cubic Ba2FeBiO6(110) (space group Fm-3m), 5.8 Å thick film
functional: HSE06
remark: not the ground state
calculated band gap: 2.27 eV

hexagonal CaZn (space group P63/mmc), Li_{Zn} center (site 2 of 2), 1 of 16 replaced
functional: MACE-MPA-0 (machine-learned potential)
substitution energy: 0.63 eV

rock-salt YSe (space group Fm-3m), neutral Y interstitial, 32-atom cell, Se-rich
functional: PBEsol
defect formation energy: 9.41 eV

monoclinic MgCd2Zn2S5 (space group Cm)
functional: PBEsol
hole mass (harmonic mean over directions): 0.421 m_e
shear modulus (Hill average): 22.89 GPa
Young's modulus (Hill average): 61.57 GPa
Poisson's ratio (Hill average): 0.345
longitudinal speed of sound in a polycrystal: 4.861 km/s

monoclinic HgSn3SbAs(100) (space group P21/m), 8.7 Å thick film
functional: BEEF-vdW
work function: 4.32 eV

cubic V3Mn (space group Pm-3n), neutral v_{Mn} center, vanadium-rich, 32 atoms/cell
functional: vdW-DF3-opt2
defect formation energy: 2.70 eV

monoclinic Au4Ag7Sb (space group C2/m)
functional: PBEsol
density of states within about 0.4 eV of the Fermi level: 0.262 states/eV per atom

orthorhombic Ca2Ni(100) (space group Cmcm), 8.3 Å thick film
functional: PBEsol
density of states within about 0.2 eV of the Fermi level: 0.859 states/eV per atom

PtPdNi2Si2 (space group P4mm), neutral Si-on-Pt antisite, 24-atom cell, from the pure elements
functional: PET-OMat-S (machine-learned potential)
defect formation energy: 2.40 eV

rocksalt thorium mononitride(001), 12.8 Å thick film
functional: r²SCAN
surface energy: 1.29 J/m²

MnCo2Ga8 (space group Cmmm), (110) surface, 12.8 Å film
functional: PBEsol
mean distance to the nearest neighbour: 2.381 Å
distance between the film's outermost nuclei: 11.52 Å
shortest distance between two atoms: 2.345 Å

monoclinic HfTe2Se (space group Pm)
functional: optB86b-vdW
remark: doubtful: it includes the strain energy of another functional's geometry
energy of mixing from HfTe3 and HfSe3 in the P-1 structure: 18.69 meV/atom

Mo2Zn (space group P-3m1)
functional: PBEsol
volume: 14.8 Å³ per atom

tetragonal SrLa4 (space group I4/mmm), Y_{Sr} center, 1 of 5 replaced
functional: PBEsol
density of states within about 0.4 eV of the Fermi level: 1.571 states/eV per atom

cubic Pd6BiO8 (space group Fm-3m), neutral V_{O} center, 30-atom supercell
functional: MS1
density of states within about 0.4 eV of the Fermi level: 0.268 states/eV per atom

rhombohedral manganese(II) nitride (Mn3N2) (space group R-3c), (0001) surface, 9.1 Å thick film
functional: r²SCAN
mean distance to the nearest neighbour: 1.901 Å
distance between the film's outermost nuclei: 8.604 Å
shortest distance between two atoms: 1.819 Å